Simulation summary

formula	functional	Li-N bond distance to the departing ligand in the reactant complex [angstrom]	overall Wiberg-Mayer bond order between the leaving ligand and the rest of the complex	relaxed force constant of the dissociating bond [N/m]	atoms-in-molecules (AIM) charge on the leaving ligand in the reactant [e]	electronic dissociation energy with fragments kept at their geometries in the reactant [kJ mol⁻¹]
gas-phase reaction Li(NH2) → Li + NH2	PBE0-D3(BJ)	1.728	0.36	198	-0.91	288